DFT results

| compound | system | method | remark | Fermi level, counted upwards from the conduction band minimum, at which the ion takes two electrons and parts into a neutral O vacancy and a distant ion (charge +1) [eV] |
|---|---|---|---|---|
| fluorine incorporated in place of oxygen in an amorphous oxide of In, Ga and Zn in the atomic ratio 1:3:2 | O site, first coordination shell in the undefected structure: 2 Ga (1.84, 1.85 Å) + 1 Zn (1.99 Å) | r2SCAN | a learned potential made the glass; not checked against measurements; one site in one model; it settled at another place or with other bonds | 0.58 |
| substitutional F at the O site in amorphous InGaZnO4 | first shell of the O site before the defect is introduced: Ga at 1.86 Å, Zn at 1.97 Å, In at 2.21 Å | HSE06 (relaxed in HSE06) | a learned potential made the glass; not checked against measurements; one site in one model; includes a lasting rearrangement of the glass | 0.57 |